reaction Al(CH3)3* → Al(CH3)2* + CH3* on Al-terminated γ-TiAl(110) precovered with 8.8 Cl per nm², 1.37 nm² cell
functional: harmonic transition-state theory on optB88-vdW//rev-vdW-DF2
remark: the same calculation in rev-vdW-DF2 missed its lab check on clean surfaces' barriers; the layer has a lower arrangement that the search missed; the surface itself rearranges; counts from the reactant's rearranged layer; the search may have missed a lower arrangement of the layer; may include a further rebuilding of the surface; the layer is metastable; any barrier to entering the layer is left out
log10 of the reaction probability per collision from the gas (300 °C, if the layer doesn't block it): -2.3

reaction Ru(acac)3* → Ru(acac)2* + acac* on Al-terminated RuAl(100) precovered with 2.5 CH3 per nm², 1.61 nm² cell, acac: acetylacetonate
functional: harmonic transition-state theory on r²SCAN+rVV10//rev-vdW-DF2
remark: the same calculation in rev-vdW-DF2 missed its lab check on clean surfaces' barriers; any barrier to entering the layer is left out; DFT didn't follow the whole path; may be too fast, as any rise to the separated fragments isn't counted
log10 of the reaction probability per collision from the gas (300 °C, if the layer doesn't block it): 0.0

the reaction (CH3)3CNH2* → CH3C(CH2)(CH3)NH2* + H* on Mo(110) precovered with 2.3 acac per nm², 1.75 nm² cell, acac: acetylacetonate
functional: harmonic transition-state theory on r²SCAN+rVV10//rev-vdW-DF2
remark: the same calculation in rev-vdW-DF2 missed its lab check on clean surfaces' barriers; the layer has a lower arrangement that the search missed; any barrier to entering the layer is left out; may be too fast, as any rise to the separated fragments isn't counted
log10 of the reaction probability per collision from the gas (300 °C, if the layer doesn't block it): -2.0

CH₃CH(CH₃)OH* → CH₃C(CH₃)OH* + H* on acac-precovered Rh(111) (1.9 acac/nm²), 1.57 nm² cell, acac: acetylacetonate
functional: harmonic transition-state theory on r²SCAN+rVV10//rev-vdW-DF2
remark: the same calculation in rev-vdW-DF2 missed its lab check on clean surfaces' barriers; the barrier may be too high, as the path starts above the reactants' lowest state; any barrier to entering the layer is left out; the slab's lower magnetic state isn't used; may be too fast, as any rise to the separated fragments isn't counted
log10 of the reaction probability per collision from the gas (300 °C, if the layer doesn't block it): -2.3